Computed values

## Hf2RuN in Immm
PET-OMat-S (machine-learned potential) results
lowest zone-centre optic mode frequency (negative when imaginary): -89.44 cm⁻¹